A C atom (in C5H7HfO2; bonded to H, 2 C and Hf; one of 5 alike) of the adsorbed product of the step O-Hf(C5H5)(NMe2)(OH)* + H2O → O-Hf(C5H5)(OH)2* + HNMe2 (earlier: HfCp(NMe2)3 binds at O-H and loses NMe2 as HNMe2, then H2O replaces the grafted group's NMe2 with OH, releasing HNMe2) on silanol-terminated SiO2 (α-cristobalite, (101) face) with 4.9 single ≡Si–OH sites per nm² (coverage 0.61 per nm²) was studied in HSE06 ΔSCF on r²SCAN+rVV10 geometries (remark: its lab check passed, but had no case like this; the product may have lower forms), where its C 1s core-level binding energy (CLBE, from the surface's pre-adsorption vacuum level, aligned to one measured peak) equals 290.62 eV.